compound	space group	method	result	experiment
rhombohedral NaBiTe$_2$	R$\bar{3}$m	r2SCAN	computed bandgap 1.4 eV	-
rhombohedral SnMoF$_6$	R$\bar{3}$	r²SCAN+U	V/N 16 Å3/atom	-
monoclinic ordered W$_{0.5}$Mo$_{0.5}$Cl$_2$	Cm	r²SCAN+U+rVV10	theoretical density 4.96 g/cm³; formation energy ΔE$_{cp}$ relative to the most competing phases 281 meV/atom	-
trigonal YGaF$_6$	P$\bar{3}$1c	PBE	theoretical density 3.86 g/cm³; formation energy ΔE$_{cp}$ relative to the most competing phases 24 meV/atom; cohesive energy of the solid 5.07 eV/atom	-
CaY4Ni2Bi	I4/mcm	r2SCAN	formation energy per atom -0.5 eV/atom	-
SbF3	Pnma	r²SCAN+D4	formation energy per atom -2.5 eV/atom	SbF3 (Ama2): formation enthalpy = -909 kJ/mol (298 K)
orthorhombic SrThBr$_6$	Pmma	HSE06	computed bandgap 3.8 eV	-
cubic LuNi$_4$In	F$\bar{4}$3m	r2SCAN	G-modulus 65 GPa; Young's modulus 172 GPa	-